Simulation summary

orthorhombic PdV2 (space group Cmmm, orthorhombic) by PET-OMAD-S (machine-learned potential) => formation energy -0.08 eV/atom